First-principles data

When Cu5Mo (space group Cmmm, orthorhombic) is calculated with PET-OMat-S (machine-learned potential) (remark: without LO-TO splitting), the highest zone-center phonon is 251 cm⁻¹. We ran GFN1-xTB (tight binding) on In5P2As3 (space group I-4m2) (remark: without LO-TO splitting) and found that its highest zone-center phonon is 341 cm⁻¹. We ran DFT-PBEsol on HfZrGe2O8 (space group C2/m) (remark: without LO-TO splitting) and found that its highest zone-center phonon is 791 cm⁻¹. We ran PET-OMat-S (machine-learned potential) on Mg4As2N (space group I4/mmm) (remark: without LO-TO splitting) and found that its highest zone-center phonon is 574 cm⁻¹. We ran MACE-MPA-0 (machine-learned potential) on CeCu2Si2 (space group I4/mmm) (at 8 GPa) (remark: without LO-TO splitting) and found that its highest zone-center phonon is 462 cm⁻¹. We ran DFT (LDA) on HgNiPt4 (space group P4/mmm, tetragonal) (remark: without LO-TO splitting) and found that its highest zone-center phonon is 252 cm⁻¹. We ran PET-OMAD-S (machine-learned potential) on Zn4RuLu (space group F-43m, cubic) (remark: without LO-TO splitting) and found that its highest zone-center phonon is 323 cm⁻¹. When BeHg3STe3 (space group R3m, rhombohedral) is calculated with DFT-PBEsol (remark: without LO-TO splitting), the highest zone-center phonon is 460 cm⁻¹. When CaLaNi2Si4 (space group Amm2) is calculated with DFT-PBEsol (remark: without LO-TO splitting), the highest zone-center phonon is 397 cm⁻¹. We ran MACE-MPA-0 (machine-learned potential) on Sr2RhCoN (space group P4/mmm) (remark: without LO-TO splitting) and found that its highest zone-center phonon is 587 cm⁻¹. We ran MACE-MPA-0 (machine-learned potential) on Ru5Ge2Si3 (space group P2/m, monoclinic) (remark: without LO-TO splitting) and found that its highest zone-center phonon is 342 cm⁻¹. When MoNbSi (space group Pnma, orthorhombic) is calculated with PET-OMat-S (machine-learned potential) (remark: without LO-TO splitting), the highest zone-center phonon is 435 cm⁻¹. We ran DFT-PBEsol on B4P3Bi (space group Amm2, orthorhombic) (remark: without LO-TO splitting) and found that its highest zone-center phonon is 797 cm⁻¹. When Ge3SeTe2 (space group Immm, orthorhombic) is calculated with PET-OMAD-S (machine-learned potential) (remark: without LO-TO splitting), the highest zone-center phonon is 147 cm⁻¹. We ran BEEF-vdW on ZnRbP (space group P-6m2, hexagonal) (remark: without LO-TO splitting) and found that its highest zone-center phonon is 292 cm⁻¹. When ZnAgY4 (space group P4/mmm, tetragonal) is calculated with MACE-MPA-0 (machine-learned potential) (remark: without LO-TO splitting), the highest zone-center phonon is 134 cm⁻¹. We ran SevenNet-l3i5 (machine-learned potential) on CuNiNb6 (space group Pm-3, cubic) (remark: without LO-TO splitting) and found that its highest zone-center phonon is 237 cm⁻¹. When Cr5Y3O12 (space group Ia-3d, cubic) is calculated with SevenNet-0 (machine-learned potential) (remark: without LO-TO splitting), the highest zone-center phonon is 670 cm⁻¹. When Pb7Lu3 (space group Cmmm, orthorhombic) is calculated with DFT (r2SCAN) (remark: without LO-TO splitting), the highest zone-center phonon is 111 cm⁻¹. We ran PET-OMAD-S (machine-learned potential) on ZnCu2IrSc4 (space group R-3m, rhombohedral) (remark: without LO-TO splitting) and found that its highest zone-center phonon is 254 cm⁻¹. When C4H7I2NS2 (space group Cc, monoclinic) is calculated with r2SCAN+D3(BJ) (remark: without LO-TO splitting), the highest zone-center phonon is 3166 cm⁻¹. When a sheet of WS2 (biaxial in-plane strain ε = -0.5%) is calculated with GFN1-xTB (tight binding) (remark: without LO-TO splitting), the highest zone-center phonon is 453 cm⁻¹. We ran SevenNet-l3i5 (machine-learned potential) on WYO4 (space group Cmmm, orthorhombic) (remark: without LO-TO splitting) and found that its highest zone-center phonon is 741 cm⁻¹. When Ti3NbCo2 (space group P4/mmm) is calculated with PET-OMat-S (machine-learned potential) (remark: without LO-TO splitting), the highest zone-center phonon is 309 cm⁻¹. We ran MACE-MPA-0 (machine-learned potential) on Bi2SbS2 (space group C2/m, monoclinic) (remark: without LO-TO splitting) and found that its highest zone-center phonon is 255 cm⁻¹. When MgSn3O4 (space group P4mm) is calculated with rev-vdW-DF2 (remark: without LO-TO splitting), the highest zone-center phonon is 625 cm⁻¹. We ran optB88-vdW on SrBaPCl (space group R3m, rhombohedral) (remark: without LO-TO splitting) and found that its highest zone-center phonon is 235 cm⁻¹. We ran DFT-PBEsol on Sn2Mo3Cr3 (space group R-3, rhombohedral) (remark: without LO-TO splitting) and found that its highest zone-center phonon is 284 cm⁻¹. When C3H6N2S (space group P21/c, monoclinic) (pressurized to 0.5 GPa) is calculated with PET-OMAD-S+D3(BJ) (machine-learned potential) (remark: without LO-TO splitting), the highest zone-center phonon is 3359 cm⁻¹. When C20H10I8O4 (space group P-1, triclinic) is calculated with SevenNet-l3i5+D3(BJ) (machine-learned potential) (remark: without LO-TO splitting), the highest zone-center phonon is 3180 cm⁻¹. We ran SevenNet-l3i5 (machine-learned potential) on NiV2HfSi2 (space group R-3m, rhombohedral) (remark: doubtful: it relaxed to a cell whose proportions differ from the given one's by over 8%; without LO-TO splitting) and found that its highest zone-center phonon is 417 cm⁻¹. We ran hybrid DFT (HSE06) on Ta6FeP2 (space group P-62m) (remark: without LO-TO splitting) and found that its highest zone-center phonon is 364 cm⁻¹.